At the r²SCAN+rVV10 level, Pu₂HBr₃ in C2/m, no. 12 shows a sizes of spin moments (with spin-orbit coupling, Pu) of 4.58 μB.
According to DFT-r2SCAN, Sn₃Zr₂Sc₄N₃ in C2/c, no. 15 has a field gradient Vzz (Zr) of 3.35 ×10²¹ V/m², a field gradient's asymmetry (Zr) of 0.14, a quadrupole coupling size (Zr) of 14.3 MHz and a highest NQR line (Zr) of 4.27 MHz.